Simulation summary

* In4Ba4As3P in No. 6: rMS-RPBEl calculated band gap 0.00 eV
* ordered BaMg0.25Cd0.75 in No. 229: HSE06 longitudinal speed of sound in a polycrystal 2.777 km/s, transverse speed of sound in a polycrystal 1.709 km/s, elastic Debye temperature 164.3 K
* BiCoLa2Ca in No. 10: HSE12s density of states within about 0.4 eV of the Fermi level 0.483 states/eV per atom
* Al3In2PdY3 in No. 189, (10-10) surface, 18.5 Å film: PBEsol work function 3.55 eV